## Zr3WN6 (space group Cmc21, #36)
r2SCAN results
largest principal value of the r2SCAN BTE lattice thermal conductivity tensor at 300 K: 7.74 W/mK

## Mg2Mn3O8 (space group R-3m), temperature: 300
r2SCAN results
remark: without scattering by spins
largest principal value of the r2SCAN BTE lattice thermal conductivity tensor at 300 K: 25.80 W/mK
isotropic average of the lattice thermal conductivity tensor at 300 K without isotopic disorder (phonon Boltzmann equation, r2SCAN meta-GGA): 22.62 W/mK
r2SCAN phonon thermal conductivity in the a direction at 300 K from Boltzmann transport theory: 25.80 W/mK
component of the lattice thermal conductivity tensor along b at 300 K (DFT-r2SCAN, BTE): 25.80 W/mK
lattice thermal conductivity along [001] at 300 K obtained by solving the BTE with r2SCAN force constants: 15.90 W/mK

## K4BeSb2 (space group R-3m), temperature: 300
r2SCAN+rVV10 results
largest principal value of the r2SCAN BTE lattice thermal conductivity tensor at 300 K: 1.15 W/mK
isotropic average of the lattice thermal conductivity tensor at 300 K without isotopic disorder (phonon Boltzmann equation, r2SCAN meta-GGA): 1.15 W/mK
relative weight of four-phonon processes in the scattering of heat-conducting phonons at 300 K (r2SCAN Boltzmann transport): 14.2 %
cutoff MFP giving half of the total lattice thermal conductivity at 300 K by the BTE with the r2SCAN meta-GGA: 17.7 nm
r2SCAN phonon thermal conductivity in the a direction at 300 K from Boltzmann transport theory: 1.15 W/mK
component of the lattice thermal conductivity tensor along b at 300 K (DFT-r2SCAN, BTE): 1.15 W/mK

## SnMo2O8 (space group C2, #5), temperature: 300
r2SCAN+rVV10 results
largest principal value of the r2SCAN BTE lattice thermal conductivity tensor at 300 K: 7.73 W/mK
isotropic average of the lattice thermal conductivity tensor at 300 K without isotopic disorder (phonon Boltzmann equation, r2SCAN meta-GGA): 5.41 W/mK
relative weight of four-phonon processes in the scattering of heat-conducting phonons at 300 K (r2SCAN Boltzmann transport): 14.0 %
cutoff MFP giving half of the total lattice thermal conductivity at 300 K by the BTE with the r2SCAN meta-GGA: 8.6 nm
r2SCAN phonon thermal conductivity in the a direction at 300 K from Boltzmann transport theory: 7.73 W/mK
component of the lattice thermal conductivity tensor along b at 300 K (DFT-r2SCAN, BTE): 7.25 W/mK

## Be2AlAsSe2 (space group Cmc21, #36), temperature: 300
r2SCAN results
largest principal value of the r2SCAN BTE lattice thermal conductivity tensor at 300 K: 43.37 W/mK
isotropic average of the lattice thermal conductivity tensor at 300 K without isotopic disorder (phonon Boltzmann equation, r2SCAN meta-GGA): 49.26 W/mK
relative weight of four-phonon processes in the scattering of heat-conducting phonons at 300 K (r2SCAN Boltzmann transport): 6.2 %
cutoff MFP giving half of the total lattice thermal conductivity at 300 K by the BTE with the r2SCAN meta-GGA: 153.4 nm
r2SCAN phonon thermal conductivity in the a direction at 300 K from Boltzmann transport theory: 43.22 W/mK
component of the lattice thermal conductivity tensor along b at 300 K (DFT-r2SCAN, BTE): 42.27 W/mK

## Os3GaAlSi3 (space group P-1, #2), temperature: 300
r2SCAN results
largest principal value of the r2SCAN BTE lattice thermal conductivity tensor at 300 K: 8.96 W/mK
isotropic average of the lattice thermal conductivity tensor at 300 K without isotopic disorder (phonon Boltzmann equation, r2SCAN meta-GGA): 8.24 W/mK
relative weight of four-phonon processes in the scattering of heat-conducting phonons at 300 K (r2SCAN Boltzmann transport): 3.2 %
cutoff MFP giving half of the total lattice thermal conductivity at 300 K by the BTE with the r2SCAN meta-GGA: 77.0 nm
r2SCAN phonon thermal conductivity in the a direction at 300 K from Boltzmann transport theory: 8.24 W/mK
component of the lattice thermal conductivity tensor along b at 300 K (DFT-r2SCAN, BTE): 8.02 W/mK

## InRhTeO6 (space group P42nm, #102), temperature: 300
r2SCAN results
largest principal value of the r2SCAN BTE lattice thermal conductivity tensor at 300 K: 18.35 W/mK
isotropic average of the lattice thermal conductivity tensor at 300 K without isotopic disorder (phonon Boltzmann equation, r2SCAN meta-GGA): 15.96 W/mK
relative weight of four-phonon processes in the scattering of heat-conducting phonons at 300 K (r2SCAN Boltzmann transport): 8.8 %
cutoff MFP giving half of the total lattice thermal conductivity at 300 K by the BTE with the r2SCAN meta-GGA: 48.9 nm
r2SCAN phonon thermal conductivity in the a direction at 300 K from Boltzmann transport theory: 14.43 W/mK
component of the lattice thermal conductivity tensor along b at 300 K (DFT-r2SCAN, BTE): 14.43 W/mK

## ZnPtF6 (space group R-3, #148)
r2SCAN results
largest principal value of the r2SCAN BTE lattice thermal conductivity tensor at 300 K: 8.59 W/mK